Calculated properties

(0001) face of β-Si3N4 bearing 6.0 NH2 and 6.0 NH per 100 Å², reaction N-H* + Si3H8 → N-SiH2(SiH3)* + SiH4 (first ligand exchange), in-plane supercell area of 1.50 nm² | HSE06-D3(BJ)//r2SCAN+rVV10 with a CCSD(T) cluster correction (remark: not checked against measurements) | E(pre-reaction complex) − E(surface) − E(gas-phase reactant) -0.58 eV | final-state energy with the by-product desorbed, referenced to the isolated reactants -0.85 eV | reaction energy from isolated reactants to adsorbed products (before desorption) -1.11 eV | E_des of the gas-phase product 0.26 eV